Calculations on cubic PtAl (space group P213, cubic) (0.2 at.% excess Pt) with r2SCAN + transition-state theory with r2SCAN vibrations (remark: this method missed its lab check on diffusion in compounds; a lower path may exist) yield a Arrhenius activation energy at 300 °C of the net-transport (not tracer) diffusivity of Pt of 1.78 eV, a log10 of the net-transport (not tracer) diffusivity of Pt in cm²/s at 100 °C of -28.8, a log10 of the net-transport (not tracer) diffusivity of Pt in cm²/s at 300 °C of -20.4, a log10 of the net-transport (not tracer) diffusivity of Pt in cm²/s at 400 °C of -18.1, a prefactor of the net-transport (not tracer) diffusivity of Pt of 2e-05 cm²/s and an activation volume of the net-transport (not tracer) diffusivity of Pt of 0.81 atomic volumes.
Calculations on tetragonal Pt2Si (space group I4/mmm, tetragonal) (stoichiometric crystal) with PBEsol + transition-state theory with r2SCAN vibrations (remark: the same calculation in r2SCAN missed its lab check on diffusion in compounds; a lower path may exist) yield a Arrhenius activation energy at 300 °C of the net-transport (not tracer) diffusivity of Pt (along c) of 3.34 eV, a log10 of the net-transport (not tracer) diffusivity of Pt in cm²/s at 100 °C (along c) of -43.5, a log10 of the net-transport (not tracer) diffusivity of Pt in cm²/s at 300 °C (along c) of -28.4 and a log10 of the net-transport (not tracer) diffusivity of Pt in cm²/s at 400 °C (along c) of -24.0.
Calculations on trigonal Pt2Al3 (space group P-3m1, trigonal) (0.2 at.% excess Pt) with PBEsol + transition-state theory with r2SCAN vibrations (remark: the same calculation in r2SCAN missed its lab check on diffusion in compounds; a lower path may exist) yield a Arrhenius activation energy at 300 °C of the net-transport (not tracer) diffusivity of Pt (in the basal plane) of 2.19 eV, a log10 of the net-transport (not tracer) diffusivity of Pt in cm²/s at 100 °C (in the basal plane) of -33.0, a log10 of the net-transport (not tracer) diffusivity of Pt in cm²/s at 300 °C (in the basal plane) of -22.7 and a log10 of the net-transport (not tracer) diffusivity of Pt in cm²/s at 400 °C (in the basal plane) of -19.8.
With RPBE + transition-state theory with r2SCAN vibrations, we obtain for PtAl2 (space group Fm-3m) (stoichiometric crystal) (remark: the same calculation in r2SCAN missed its lab check on diffusion in compounds; a lower path may exist) a Arrhenius activation energy at 300 °C of the net-transport (not tracer) diffusivity of Pt of 2.93 eV, a log10 of the net-transport (not tracer) diffusivity of Pt in cm²/s at 100 °C of -41.2, a log10 of the net-transport (not tracer) diffusivity of Pt in cm²/s at 300 °C of -27.4 and a log10 of the net-transport (not tracer) diffusivity of Pt in cm²/s at 400 °C of -23.5.